PBEsol gives LiNbO2 in P63/mmc (-2% biaxial strain in the (10-10) plane) a low-frequency dielectric constant of 14.0.
r²SCAN predicts that BaCaPt2O6 in Amm2, orthorhombic has a low-frequency dielectric constant of 14.0.
r²SCAN gives BaCa3Se4 in P4/mmm, tetragonal (at 2 GPa) a low-frequency dielectric constant of 13.2.
PBEsol predicts that high-pressure δ-divanadium pentoxide has a low-frequency dielectric constant of 83.0. In the lab, V2O5 (Pmmn) shows a static permittivity of 13.84.
r²SCAN predicts that LaOH in R-3m, rhombohedral (on the lattice of AcOH) has a low-frequency dielectric constant of 20.6.
r²SCAN gives triclinic CaGe2O5 a low-frequency dielectric constant of 11.3. As measured, CaGe2O5 (phase not stated) has a static permittivity of 10.9 (ceramic, at 10 GHz).
r²SCAN gives Na2YBiO4 in P2/m (at 7.5 GPa) a low-frequency dielectric constant of 32.3.
PBEsol predicts that BaHOBr in P6_3mc, hexagonal has a low-frequency dielectric constant of 7.4.
PBEsol predicts that Cs4Ca2Te3S in Cm (+4.5% shear strain between [001] and [010]) has a low-frequency dielectric constant of 9.2.
r2SCAN+D3(BJ) gives NaLiCa2AsP in Pm, monoclinic (2 + 2 superlattice) a low-frequency dielectric constant of 9.6.
PBEsol predicts that KTlSr2Br6 in R3, rhombohedral has a low-frequency dielectric constant of 7.3.
PBEsol predicts that barium metagermanate in R-3, rhombohedral (+1% biaxial strain in the (11-20) plane, other dimensions held) has a low-frequency dielectric constant of 16.3.
PBEsol predicts that ZnHfN2 in I-42d, tetragonal (+2.4% biaxial strain in the (001) plane, other dimensions held) has a low-frequency dielectric constant of 12.8.
r2SCAN+D3(BJ) gives KNaZn2P2 in P4mm, tetragonal (remark: doubtful) a low-frequency dielectric constant of 14.5.
r²SCAN gives Li3Tl2Br5 in C2/m, monoclinic (+1% biaxial strain in the (001) plane, other dimensions held) a low-frequency dielectric constant of 17.4.
PBEsol predicts that Na2ScSbS4 in P2/m, monoclinic has a low-frequency dielectric constant of 26.5.
r²SCAN predicts that Li2InGaTe4 in I-4, tetragonal (at 8 GPa) has a low-frequency dielectric constant of 9.3.
r²SCAN gives SrCa5P3At3 in Cm, monoclinic a low-frequency dielectric constant of 11.8.
r²SCAN gives CaAlNO in Pmc2_1, orthorhombic a low-frequency dielectric constant of 9.0.
r2SCAN+D3(BJ) predicts that InAl3P3As in P3m1, trigonal has a low-frequency dielectric constant of 10.2.
PBEsol predicts that MgZnTe2 in Pmc2_1, orthorhombic has a low-frequency dielectric constant of 9.5.
PBEsol gives CaMg5Se6 in C2/m (+0.5% biaxial strain in the (100) plane) a low-frequency dielectric constant of 18.0.
PBEsol gives NaLiSnF6 in P312, trigonal (on the lattice of NaLiTiF6) a low-frequency dielectric constant of 6.5.
r2SCAN+D3(BJ) gives BaSrMgB2O6 in Cm a low-frequency dielectric constant of 10.8.